Computed values

PBEsol on HSE06 geometries run on ferroelectric orthorhombic hafnia, complex formed by a hydrogen interstitial defect and silicon on the hafnium site, charge 0, spin 1/2, about C1 symmetry, nucleus: Hf with 7 O at 2.09 to 2.28 Å, 3.29 Å from the atom with the most spin (remark: this charge is never the stable one; the electron may be partly the host's own; the isotropic part lacks core polarization) finished: A_iso(¹⁷⁷Hf) = 9.28 MHz, axial part (A∥ − A_iso)/2 of the ¹⁷⁷Hf hyperfine tensor = 0.74 MHz